First-principles data

Calculations on GaTi2TaO8 in P2/c with r2SCANh yield a net moment of 0.0 μB/atom.

With r2SCAN, we obtain for LiZn2ScS4 in R-3m a density of 3.40 g/cm³, an energy above competing phases of 53 meV/atom and a cohesive energy of 4.00 eV/atom.

With r2SCAN+U, we obtain for Cu8Al4CrGeO14 in Cm a bulk modulus of 171 GPa.

Calculations on MgInO2 in Pmmn with r2SCAN yield a volume of 14 Å³/atom.

Calculations on LaAu2Pb2 in P4/nmm with r2SCAN yield an energy of formation of -0.5 eV/atom.

Calculations on BiMnF6 in P21/c with r2SCAN+U+rVV10 (remark: the magnetic order is undecided) yield a largest atomic moment of 3.30 μB, a magnetisation of 0.00 T and a lead of parallel spins over the best other order of 0.0 meV per magnetic atom.

Calculations on BaMgFe4O8 in P-31m with HSE06 yield a calculated band gap of 4.8 eV.

Calculations on LiNbFeCoP2 in P-4m2 with r2SCAN yield an energy of formation of -0.7 eV/atom.

Calculations on BaTiN2 in P4/nmm with r2SCAN yield a volume of 16 Å³/atom.

Calculations on the (0001) surface of gray As in R-3m with r2SCAN+rVV10 yield a surface energy of 0.2 J/m2.

Calculations on SrCu2Sn2Bi4 in P21/m with r2SCAN yield a density of 8.49 g/cm³, an energy above competing phases of 45 meV/atom, a cohesive energy of 2.99 eV/atom and a states at Fermi level of 0.27 per eV per atom.

With r2SCAN, we obtain for Y3N in P6322 a volume of 24 Å³/atom.

Calculations on TaCoB in P-62m with r2SCAN yield a density of 12.76 g/cm³, an energy above competing phases of -24 meV/atom, a cohesive energy of 6.91 eV/atom and a states at Fermi level of 0.36 per eV per atom.

With a test of r2SCAN+U's magnetic order (no splitting calculated), we obtain for manganese pyrovanadate (Mn2V2O7) in Fdd2 (remark: not an altermagnet, but too close in energy to one to be ranked) a mean altermagnetic splitting in HSE06 of 0.000 eV.

Calculations on BaMg2Te3 in C2/m with r2SCAN yield a net moment of 0.0 μB/atom.

Calculations on La3Co2C3 in Cm with r2SCAN yield an energy of formation of -0.1 eV/atom.